First-principles data

Q: What does rev-vdW-DF2 give for Cu(CF<sub>3</sub>C(O)CC(CF<sub>3</sub>)O)* → Cu* + CF<sub>3</sub>C(O)CC(CF<sub>3</sub>)O* over the Al-terminated θ-CuAl<sub>2</sub> (001) surface?
A: The Cu-C distance in the transition state (breaking bond) is 2.34 Å, the magnitude of the transition state's imaginary frequency (rigid slab) is 1 cm-1, the net Bader charge on the adsorbate in the transition state is -3.48 e and the zero-point correction to the forward barrier is -0.01 eV.